Computed values

When a (010) slab of monoclinic CdHg2S3 (#9) is calculated with r²SCAN, the adsorption energy of intact H2 (r²SCAN) is -0.06 eV.

When scheelite-type potassium pertechnetate (#88) is calculated with r²SCAN, the D_calc is 3.31 g/cc, the decomposition energy (negative if stable) is -158 meV atom⁻¹ and the cohesive energy of the solid is 4.92 eV/atom.

We ran r²SCAN on hexagonal NiScLaP2 (#186) and found that its D_calc is 5.31 g/cc, its decomposition energy (negative if stable) is 7 meV atom⁻¹, its cohesive energy of the solid is 5.37 eV/atom and its total DOS at the Fermi energy is 0.03 per eV per atom.

We ran r2SCAN+rVV10 on orthorhombic Ag2GeS3 (#19) and found that its formation energy is -0.26 eV/atom. In the lab, Ag2GeS3 (Cmc21) shows a formation enthalpy of -198 kJ/mol (298 K, EMF).

We ran RPBE on a (0001) slab of hexagonal MoS2 (molybdenum disulphide) (#194) and found that its adsorption energy of atomic hydrogen at the GGA-RPBE level is 2.00 eV, its adsorption energy of atomic nitrogen at the GGA-RPBE level is 3.89 eV and its hydrogen adsorption energy minus nitrogen adsorption energy calculated with the RPBE functional is -1.89 eV.

When NaGaGeS4 (P21/c) is calculated with the study of doping limits (r2SCAN+rVV10, against HSE06's band edges), the VBM-referenced Fermi energy at the hole-doping limit is 1.13 eV.

When the neutral indium vacancy in orthorhombic InPm2Te (#63) is calculated with r²SCAN (remark: 4f moments left out), the vacancy-induced change in total magnetic moment is 0.00 μ_B.

When monoclinic UH2Br2 (#12) is calculated with r2SCAN+rVV10, the atomic volume is 17.9 Å³/atom.

We ran r²SCAN on the (10-1) surface of Ca3Al3N5 (P-1) and found that its surface energy γ is 1.23 J m⁻².

When MgTa2N4 (Cmcm) is calculated with r2SCAN+rVV10, the net magnetic moment μ is 0.00 μB per atom.

When monoclinic Al6MgO10 (#8) is calculated with HSE06, the D_calc is 3.64 g/cc and the decomposition energy (negative if stable) is 37 meV atom⁻¹.

We ran r²SCAN on nitrogen in an interstitial position in α-nickel(II) sulfide (remark: may include the filling of a band) and found that its single-atom nitrogen binding energy in the host is -2.68 eV.

When a (10-17) slab of rhombohedral LuNaTe2 (#166) is calculated with r2SCAN+rVV10, the surface energy γ is 0.49 J m⁻².

When a (001) slab of orthorhombic Mo2Nb2Ta (#63) is calculated with r²SCAN, the surface energy γ is 2.67 J m⁻².

We ran r²SCAN on orthorhombic Ti2HfC3 (#71) and found that its formation energy is -0.97 eV/atom.

We ran HSE06 on monoclinic Fe4Y3GdO12 (#6) and found that its atomic volume is 11.3 Å³/atom.